First-principles data

crystal & space group & case & method & remark & result \\
\hline
InGa2B2As5 & R3m & under an applied pressure of 6 GPa & DFT (PBEsol) & without LO-TO splitting & ω_max(Γ) 643 cm^-1 \\
AgAlS2 & P3m1 & - & AM05 & - & formation enthalpy -0.65 eV/atom \\